| Crystal | Symmetry | Case | Theory | Result | measured |
|---|---|---|---|---|---|
| Rh2O3(II)-type Fe2O3 | Pbcn | - | DFT (PBEsol) | electronic DOS in a window of about ±0.4 eV centered on the Fermi energy 0.778 states/eV per atom; spin polarization near the Fermi level -82.91 %; maximum atom-resolved spin moment 0.887 μB | Fe2O3 (α, R-3c): ordered moment = 4.9 μB (for Fe) |
| Mg5Al9 | R-3m, rhombohedral | point defect Si_{Al} (site 1 of 3), on 1 of 36 sublattice sites | r²SCAN+SOC | electronic DOS in a window of about ±0.4 eV centered on the Fermi energy 0.388 states/eV per atom | - |